* Si on Ga's site with added H near the interface of Al2O3 on cation-terminated In0.5Ga0.5As(001), 3.7 Å into In₀.₅Ga₀.₅As from interface 1 (cation-terminated top (001) face of In₀.₅Ga₀.₅As, in contact with Al₂O₃): TASK (remark: one site in one model; the passivant doesn't stay bonded at the defect; includes a wider rearrangement of the stack; the same calculation in HSE06 missed its lab check) thermodynamic charge transition level ε(+2/0) referenced to the In₀.₅Ga₀.₅As valence band maximum 0.22 eV